Calculated properties

K2TlAcO4 (potassium thallium actinium oxide) (space group P2/m) was studied in DFT (r2SCAN), where its effective mass of holes in the a direction equals 2.0 m₀, its effective hole mass parallel to b equals 2.1 m₀ and its hole effective mass perpendicular to the ab plane equals 5.4 m₀. CsMnS2 (space group C2/m) was studied in r2SCAN+rVV10, where its mean Bader atomic volume of cesium equals 37.9 Å3, its mean Bader atomic volume of manganese equals 12.2 Å3 and its mean Bader atomic volume of sulfur equals 33.5 Å3. Within DFT (r2SCAN), TiPdPt (space group Pnma) is found to have a Ti 3d PDOS at EF (states/eV/Ti atom) of 1.09, a Pd 4d PDOS at EF (states/eV/Pd atom) of 0.17 and a Pt 5d PDOS at EF (states/eV/Pt atom) of 0.12. Within DFT (r2SCAN), intermetallic Pd3Cu (space group P6_3/mmc) is found to have a volume of 14.2 Å³/atom. Within DFT (r2SCAN), Hf6CrSb2 (space group P-62m) is found to have a product of resistivity and electron mean free path along the least favourable axis of 60.8 ×10⁻¹⁶ Ω m² and a spin polarization P of the electric current of 37 %. Within DFT (r2SCAN), intermetallic VRh2Ir8 (space group C2/m) is found to have a V 3d PDOS at EF (states/eV/V atom) of 0.80, a Rh 4d PDOS at EF (states/eV/Rh atom) of 1.09 and an Ir 5d PDOS at EF (states/eV/Ir atom) of 0.79. Within DFT (r2SCAN), MnSrSbF (space group P4/nmm) is found to have a single-crystal elastic constant C11 of 100 GPa, a single-crystal elastic constant C12 of 22.1 GPa, a single-crystal elastic constant C13 of 36.0 GPa, a single-crystal elastic constant C33 of 64.4 GPa, a single-crystal elastic constant C44 of 33.7 GPa and a single-crystal elastic constant C66 of 25.7 GPa. AgInGa (space group Pmmm) was studied in DFT (r2SCAN), where its optical dielectric constant (real part, 633 nm) equals -17 and its imaginary part of the dielectric constant at a wavelength of 633 nm equals 29. Within DFT (r2SCAN), intermetallic Fe2Rh9Zn (space group P4/mmm) is found to have a mean Bader atomic volume of iron of 9.8 Å3, a mean Bader atomic volume of rhodium of 14.7 Å3 and a mean Bader atomic volume of zinc of 10.3 Å3. Within hybrid DFT (HSE06), NaCsPH (space group P3m1) is found to have a computed band gap of 2.00 eV. YRh4Sn6 (space group I-42m) was studied in DFT (r2SCAN), where its CIELAB lightness L* equals 76, its CIELAB a* equals -1, its CIE b* equals -3 and its C* equals 3. Within r2SCAN+U, Sr2BiNiO6 (strontium bismuth nickel oxide) (space group P2_1/c) is found to have an average Bader charge of Sr of 1.63 e, an average Bader charge of Bi of 2.54 e, an average Bader charge of Ni of 1.50 e and an average Bader charge of O of -1.21 e. Rh6Sn4B (rhodium tin boride) (space group P6_3/mmc) was studied in DFT (r2SCAN), where its optical dielectric constant (real part, 633 nm) equals 1.2 and its imaginary part of the dielectric constant at a wavelength of 633 nm equals 27. Within r2SCAN+rVV10 shifted to the HSE06 gap, ScAgP2S6 (space group P-31c) is found to have a RI (long-wavelength limit) of 2.49, a high-frequency dielectric constant ε∞ of 6.21, an optical constant n at 589 nm of 2.65, a birefringence Δn at long wavelengths of 0.270, a Δn at 589 nm of 0.329 and a νd of 11. La2CoAl8 (space group P4/mmm) was studied in DFT (r2SCAN), where its number of electrons in occupied 5d states per La atom equals 3.0, its occupied La 5d band center relative to the Fermi level equals -2.38 eV, its number of electrons in occupied 4f states per La atom equals 0.1, its occupied La 4f band center relative to the Fermi level equals -1.52 eV, its number of electrons in occupied 3d states per Co atom equals 8.0 and its occupied Co 3d band center relative to the Fermi level equals -1.68 eV. FeSb3 (space group Im-3) was studied in DFT (r2SCAN), where its E_f equals 0.05 eV per atom. Sc4CSeS2 (space group P2/m) was studied in DFT (r2SCAN), where its interband part of Im ε(ω) at a photon energy of 3 eV equals 5.9 and its interband part of Im ε(ω) at a photon energy of 5 eV equals 9.5. intermetallic HfTi3 (space group Pmmn) was studied in DFT (r2SCAN), where its plasma energy equals 3.46 eV, its Fermi velocity vF (rms) equals 3.25 ×10⁵ m/s, its ρλ equals 14.2 ×10⁻¹⁶ Ω m², its smallest intraband plasma frequency equals 3.36 eV, its maximum plasma frequency equals 3.54 eV and its ρλ product along the best axis equals 12.4 ×10⁻¹⁶ Ω m². La3YTe6 (lanthanum yttrium telluride) (space group P2_1/c) was studied in hybrid DFT (HSE06), where its computed min. direct gap equals 2.00 eV, its computed band-gap energy (incl. SOC) equals 1.45 eV and its computed min. direct gap (incl. SOC) equals 1.75 eV. Y8Sb3PTe4 (space group R-3m) was studied in r2SCAN+rVV10, where its principal component of the electric field gradient at the antimony site equals -1.30 ×10²¹ V/m², its electric field gradient asymmetry η at the antimony nucleus equals 0.72, its absolute value of the nuclear quadrupole coupling constant of antimony equals 17.1 MHz, its highest ν_NQR(Sb) equals 4.73 MHz, its principal component of the electric field gradient at the phosphorus site equals 0.53 ×10²¹ V/m² and its electric field gradient asymmetry η at the phosphorus nucleus equals 0.00. Within DFT (r2SCAN), Mg2Rh4AlGe (magnesium rhodium aluminum germanide) (space group P4/mmm) is found to have a principal component of the electric field gradient at the rhodium site of 1.05 ×10²¹ V/m², an electric field gradient asymmetry η at the rhodium nucleus of 0.90, a principal component of the electric field gradient at the aluminum site of -0.10 ×10²¹ V/m², an electric field gradient asymmetry η at the aluminum nucleus of 0.00, an absolute value of the nuclear quadrupole coupling constant of aluminum of 0.357 MHz and a highest ν_NQR(Al) of 0.107 MHz. Within r2SCAN+U, MgCo4O8 (space group C2/m) is found to have an average Bader charge of Mg of 1.78 e, an average Bader charge of Co of 1.59 e and an average Bader charge of O of -1.02 e. Within r2SCAN+rVV10, Y5In2Bi2 (space group Cmce) is found to have an E_f of -0.86 eV per atom. NiAuO2 (nickel gold oxide) (space group R-3m) was studied in r2SCAN+U, where its μ_0M_s equals 0.29 T and its spin polarization of the density of states at the Fermi level equals 33 %. K3Pb2CeSe6 (potassium lead cerium selenide) (space group C2/m) was studied in r2SCAN+rVV10, where its N(EF) including spin-orbit coupling equals 0.57 per eV per atom. Cu3Co4O12 (space group Im-3) was studied in r2SCAN+U, where its ratio of absorption cross-section to particle volume for a small sphere suspended in water at wavelengths of 400 to 700 nm equals 9.6 μm²/μm³ and its ratio of absorption cross-section to particle volume for a small sphere suspended in water at wavelengths of 700 to 1350 nm equals 4.0 μm²/μm³. Within DFT (r2SCAN), Co2YB2C (space group I4/mmm) is found to have a volume of 10.7 Å³/atom. Within r2SCAN+U, Fe3V2WP6O24 (space group R3) is found to have a number of electrons in occupied 3p states per P atom of 1.0, an occupied P 3p band center relative to the valence band maximum of -7.36 eV, a number of electrons in occupied 2p states per O atom of 5.1 and an occupied O 2p band center relative to the valence band maximum of -5.18 eV. Rb2TlCd2Br7 (rubidium thallium cadmium bromide) (space group I4/mmm) was studied in r2SCAN+rVV10, where its effective mass of electrons equals 0.40 m₀. intermetallic Ca2Rh (space group C2/m) was studied in DFT (r2SCAN), where its interband part of Im ε(ω) at a photon energy of 0.5 eV equals 32, its interband part of Im ε(ω) at a photon energy of 0.75 eV equals 25, its interband part of Im ε(ω) at a photon energy of 1 eV equals 22, its interband part of Im ε(ω) at a photon energy of 1.25 eV equals 19, its interband part of Im ε(ω) at a photon energy of 1.5 eV equals 17 and its interband part of Im ε(ω) at a photon energy of 2 eV equals 13. C14H8Cu2N14 (space group P2_1/c) was studied in r2SCAN+rVV10, where its me* (DOS) equals 15 m₀, its effective density of states in the conduction band at 300 K equals 1.5e+21 per cm³, its ΔE to next CB (same spin) equals 0.00 eV, its hole effective mass mp* equals 5.5 m₀, its density-of-states mass md* for holes equals 5.3 m₀ and its valence band effective density of states Nv at 300 K equals 3.1e+20 per cm³. Within DFT (r2SCAN), TiLuO3Cl (space group C2/m) is found to have a principal component of the electric field gradient at the lutetium site of -23.8 ×10²¹ V/m², an electric field gradient asymmetry η at the lutetium nucleus of 0.68, an absolute value of the nuclear quadrupole coupling constant of lutetium of 2012 MHz, a highest ν_NQR(Lu) of 410 MHz, a principal component of the electric field gradient at the titanium site of -2.76 ×10²¹ V/m² and an electric field gradient asymmetry η at the titanium nucleus of 0.68.